Computed values

CaCd(AsO₄)(OH) [Pnnm]; DFT-r2SCAN; shear modulus 24 GPa; Young's modulus 64 GPa
PrNiB [P4/nmm], interstitial H atom; DFT-r2SCAN (remark: in a cell of 12 atoms); binding energy of one added H atom 0.75 eV; volume that one added H atom takes up -3.3 Å³
NiBe₃(110) [Fm-3m]; DFT-r2SCAN (remark: on (110), nearest to Be); energy of H2S's fragments side by side in r2SCAN -1.46 eV
Ni3Rh2AgGa4Bi [P4/nmm]; DFT-r2SCAN; shear modulus 40 GPa; Young's modulus 109 GPa